Calculated properties

SnSi₂CGe₂ (space group P3m1, No. 156) was studied in DFT (PBEsol), where its E_form equals 0.49 eV/atom. Na₄GeO₃ (space group Cc, No. 9) was studied in DFT (LDA), where its E_form equals -1.60 eV/atom. rocksalt VN was studied in WC, where its E_form equals -1.11 eV/atom. In experiments on it, the formation enthalpy is -217 kJ/mol (298 K). TiMoSe3Te (space group P3m1) was studied in PBE+D3(BJ), where its E_form equals -0.73 eV/atom. Within SevenNet-0 (machine-learned potential), HfSi₃C₂Ge₂ (space group P3m1, No. 156) (remark: doubtful: it includes the strain energy of another functional's geometry) is found to have an E_form of 0.10 eV/atom. Within WC, ScPb₂TaO₆ (space group P4/mmm, No. 123) (starting from the P4/mmm structure) is found to have an E_form of -2.57 eV/atom. ordered SnMoS₀.₅Se₃.₅ (space group P3m1, No. 156) was studied in DFT (LDA) (remark: doubtful: it includes the strain energy of another functional's geometry), where its E_form equals -0.31 eV/atom. Within LAK, Ba₂ZrSnO₆ (space group P4/mmm, No. 123) (remark: doubtful: it includes the strain energy of another functional's geometry) is found to have an E_form of -3.05 eV/atom. Within PBE+rVV10L, GeSb2Se2Te2 (space group R3m) is found to have an E_form of -0.19 eV/atom. Cs3La3Si2Cl4 (space group Cc) was studied in DFT (PBE), where its E_form equals -1.24 eV/atom. Cd2MgSe3 (space group P3m1) was studied in DFT (PBEsol), where its E_form equals -0.78 eV/atom. Within DFT (PBEsol), Fe₃Pt₂Ni₃ (space group P4mm, No. 99) is found to have an E_form of -0.12 eV/atom. LiNbS₃ (space group R3c, No. 161) was studied in DFT (PBE), where its E_form equals -0.93 eV/atom. Mg₂CdSn₅Se₈ (space group Pm, No. 6) was studied in rev-vdW-DF2, where its E_form equals -0.60 eV/atom. Hf4W2BN (space group P-3m1) was studied in MACE-MPA-0 (machine-learned potential), where its E_form equals -0.35 eV/atom. Within WC, TiNbN₂ (space group Imma, No. 74) is found to have an E_form of -1.78 eV/atom.